DFT results

## F-43m AlP containing 7.6×10²⁰ cm⁻³ of C_Al defects (3.12% of Al sites), periodically doped with neutral impurities, r2SCAN cell parameters from before doping, excluding SOC
HSE06 on r2SCAN geometries results
remark: not checked against measurements
change in VBM energy due to doping, with the host atom cores as reference: 0.033 eV
Bloch character retained by the valence band edge: 97 %
projection of the VBM state onto C: 0.5 %
energy of the minority-spin valence band edge relative to the majority-spin edge: 0.013 eV
doping-induced conduction band edge shift (aligned at the host cores): 0.007 eV
CBM spectral weight: 95 %

## WSe$_2$ (2H polytype, P63/mmc) containing 5.0×10²⁰ Cl atoms per cm³ on 1.56% of its Se lattice sites, bulk layered material, ordered neutral dopants, lattice constants fixed at pristine r2SCAN+rVV10 values, SOC neglected
TASK on r2SCAN+rVV10 geometries results
remark: not checked against measurements; its carriers are neither clearly free nor bound
change in VBM energy due to doping, with the host atom cores as reference: -0.023 eV
Bloch character retained by the valence band edge: 99 %
projection of the VBM state onto Cl: 0.2 %
energy of the minority-spin valence band edge relative to the majority-spin edge: 0.021 eV
doping-induced conduction band edge shift (aligned at the host cores): -0.054 eV
CBM spectral weight: 86 %

## 4H-SiC (P63mc) with a substitutional Cd concentration of 3.0×10²¹/cm³ (6.25% of C lattice sites), periodically repeated neutral dopants, h site coordinated by 4 Si, r2SCAN lattice constants of the pristine host, site symmetry 3m, no SOC
LAK on r2SCAN geometries results
remark: not checked against measurements; the structure may be peculiar to so small a cell; another form is close in energy, and other methods may prefer it
change in VBM energy due to doping, with the host atom cores as reference: -0.254 eV
Bloch character retained by the valence band edge: 71 %
projection of the VBM state onto Cd: 0.3 %

## InN (space group P63mc) with 1.39% C occupancy of the In sites (4.5×10²⁰ C atoms per cm³), periodic array of neutral dopants, undoped r2SCAN lattice, site symmetry m, no SOC
TASK on r2SCAN geometries results
remark: not checked against measurements
change in VBM energy due to doping, with the host atom cores as reference: -0.029 eV
Bloch character retained by the valence band edge: 84 %
projection of the VBM state onto C: 0.0 %
doping-induced conduction band edge shift (aligned at the host cores): -0.041 eV
CBM spectral weight: 86 %
percentage contribution of carbon to the conduction band minimum (CBM): 0.3 %

## cubic SrTiO3 (Pm-3m) with Mo on 12.5% of the Ti sites (2.1×10²¹ cm⁻³), periodic array of neutral dopants, at the undoped r2SCAN lattice, no spin-orbit coupling
DFT (r2SCAN) results
remark: not checked against measurements; its carriers are neither clearly free nor bound
change in VBM energy due to doping, with the host atom cores as reference: -0.121 eV
Bloch character retained by the valence band edge: 100 %
projection of the VBM state onto Mo: 0.0 %
energy of the minority-spin valence band edge relative to the majority-spin edge: 0.006 eV

## diamond (Fd-3m structure) in which antimony substitutes for 3.12% of the carbon atoms (5.5×10²¹ impurities per cubic centimeter), periodically doped with neutral impurities, r2SCAN cell parameters from before doping, excluding SOC
DFT (r2SCAN) results
remark: not checked against measurements
change in VBM energy due to doping, with the host atom cores as reference: 0.254 eV
Bloch character retained by the valence band edge: 81 %
projection of the VBM state onto Sb: 13 %
doping-induced conduction band edge shift (aligned at the host cores): -0.289 eV
CBM spectral weight: 90 %
percentage contribution of antimony to the conduction band minimum (CBM): 19 %

## GaN (P63mc) with Cl on 6.25% of the N sites (2.7×10²¹ cm⁻³), periodic array of neutral dopants, at the undoped r2SCAN lattice, no spin-orbit coupling
DFT (r2SCAN) results
remark: not checked against measurements; the structure may be peculiar to so small a cell; its carriers are neither clearly free nor bound
change in VBM energy due to doping, with the host atom cores as reference: -0.166 eV
Bloch character retained by the valence band edge: 93 %
projection of the VBM state onto Cl: 2.2 %

## F-43m InSb containing 4.5×10²⁰ cm⁻³ of Si_In defects (3.12% of In sites), periodically repeated neutral impurity, at the pure host's r2SCAN+rVV10 lattice constants, SOC not included
HSE06 on r2SCAN geometries results
remark: not checked against measurements
change in VBM energy due to doping, with the host atom cores as reference: -0.046 eV
Bloch character retained by the valence band edge: 98 %
projection of the VBM state onto Si: 0.2 %
doping-induced conduction band edge shift (aligned at the host cores): -0.179 eV
CBM spectral weight: 89 %
percentage contribution of silicon to the conduction band minimum (CBM): 3.2 %